DFT results

crystal & symmetry & system & functional & remark & result \\
\hline
SrAl$_{2}$ZrO$_{6}$ & P4/mmm & on the lattice of BaAl2ZrO6 & rSCAN & - & theoretical band gap E$_{g}$ 1.97 eV \\
GeSnSSe & Pmm2 & - & PET-OMAD-S (machine-learned potential) & without LO-TO splitting & highest-frequency Γ mode without LO–TO splitting 222 cm^-1 \\